B3PW91 run on HgPbSTe in R3m, #160 finished: mean atomic volume = 35.8 Å³/atom
SCAN run on Cs2Rb2Mg4Sb3As in I4mm finished: effective mass of electrons = 0.32 m_e
MACE-MPA-0 (machine-learned potential) run on beta-Y2Si2O7 in C2/m finished: B0 = 133 GPa; vs observed: Y2Si2O7 (γ, P21/c): bulk modulus = 112 GPa (ceramic)
LDA run on Eu2H3Cl in P-3m1 finished: max. atomic spin moment ms = 6.796 Bohr magnetons
HSE06 run on HfTi2N3 in P2_1/m, #11 finished: DOS within ~0.4 eV of EF = 0.299 states/eV per atom
HSE06 run on Zr4Pt4SnGeSi2 in Pm, #6, uniaxial [001] strain of -2.4% finished: computed bandgap energy = 1.41 eV
r2SCAN run on HoSeH in P-6m2 (remark: not the ground state) finished: total magnetic moment per atom = 1.32 μB per atom
HSE06+D3 run on C9H3Cl2NO2S in C2/c, at 1.5 GPa finished: computed smallest valence-to-conduction band gap at the same k-point = 3.688 eV
r2SCAN run on Y2Fe8SiGe in Immm, #71 finished: computed bandgap energy = 0.00 eV
HSE12 run on Zr3AlO in Cmcm, +0.5% biaxial strain in the (001) plane finished: DOS within ~0.2 eV of EF = 0.379 states/eV per atom, energy relative to the unstrained structure = 0.702 meV per atom, average in-plane stress (σxx + σyy)/2 (tensile > 0) = 1.325 GPa
r2SCAN run on WPt5 in P4/mmm, #123, under an applied pressure of 20 GPa finished: ΔV/V0 = -5.944 %
BEEF-vdW run on Magnéli phase Ti9O17, (010) in-plane biaxial strain of +2%, no out-of-plane cell relaxation finished: DOS within ~0.4 eV of EF = 0.587 states/eV per atom
N12 run on FePdCu2 in I-4m2, #119, UUD spin structure finished: total magnetic moment per atom = 0.26 μB per atom
GFN1-xTB (tight binding) run on NbWSe5 in P2_1/m, #11, +2.4% biaxial strain parallel to (100) finished: DOS within ~0.4 eV of EF = 0.476 states/eV per atom, energy relative to the unstrained structure = 9.319 meV per atom, average in-plane stress (σxx + σyy)/2 (tensile > 0) = 3.104 GPa
PBEsol run on ordered Ge0.5Si0.5O2 in C222_1, #20 (remark: without LO-TO splitting) finished: highest optical phonon frequency at Γ = 1094 1/cm
HSE12s run on CaNiCl6 in R-3, #148 finished: computed bandgap energy = 1.96 eV
MACE-MPA-0 (machine-learned potential) run on Pd7Al in I4/mmm, #139, +1.6% biaxial strain parallel to (001) finished: energy relative to the unstrained structure = 2.354 meV per atom, average in-plane stress (σxx + σyy)/2 (tensile > 0) = 1.477 GPa
r2SCAN run on In5AlN4Sb2 in Pmm2, #25 finished: DOS within ~0.4 eV of EF = 0.189 states/eV per atom
r2SCAN run on Ca2PdAu3In2 in P3m1, #156, +1% biaxial strain parallel to (0001) finished: DOS within ~0.2 eV of EF = 0.453 states/eV per atom, energy relative to the unstrained structure = 2.054 meV per atom, average in-plane stress (σxx + σyy)/2 (tensile > 0) = 1.442 GPa
PBEsol run on La2Rh3Zn in R-3m, #166 finished: B0 = 127 GPa
r2SCAN run on La6In2N in Fm-3m, #225 finished: ΔHf = -0.71 eV per atom
r2SCAN+D3(BJ) run on Te2Se in P6_3mc, #186, uniaxial [0001] strain of +1.5% (remark: doubtful) finished: directionally averaged hole effective mass (harmonic mean) = 0.317 m_e
SevenNet-0 (machine-learned potential) run on Ti3CrAl2C2 in P3m1 finished: B0 = 151 GPa
PET-MAD-S 1.6 (machine-learned potential) run on Ag2ZnI4 in Aem2, #39 finished: ΔHf = -0.59 eV per atom
EAM (force field) run on Ta2Co3Al in Cmmm, #65 (remark: without LO-TO splitting) finished: highest optical phonon frequency at Γ = 283 1/cm
PBEsol run on SrPdNiAl5 in Imm2, #44 finished: mean atomic volume = 17.9 Å³/atom
HSE06 run on Pt2NiCuAl6 in P3m1 finished: mean atomic volume = 15.1 Å³/atom
HSE06 run on Cs2La2TeSe3 in P3m1, #156, +3% biaxial strain parallel to (11-20) finished: length of lattice vector a = 4.619 Å, length of lattice vector c = 17.52 Å, mass per unit volume = 4.775 g cm⁻³, average nearest-neighbour interatomic distance = 3.250 Å, shortest Te nearest-neighbour distance = 3.233 Å, longest Te bond length in the first coordination shell = 3.264 Å
CAM-B3LYP+SOC run on RbLuTe2 in P63/mmc finished: computed bandgap energy = 4.41 eV
HISS run on BeSe in P63/mmc, at 4 GPa finished: mean atomic volume = 14.0 Å³/atom
PBEsol+SOC run on KNiCl3 in Pm-3m, #221 (remark: not the ground state; doubtful) finished: DOS within ~0.2 eV of EF = 0.327 states/eV per atom
PBEsol+SOC run on YFeB in P4/nmm, #129, (001) in-plane biaxial strain of +3%, no out-of-plane cell relaxation finished: DOS within ~0.2 eV of EF = 1.045 states/eV per atom, max. atomic spin moment ms = 0.009 Bohr magnetons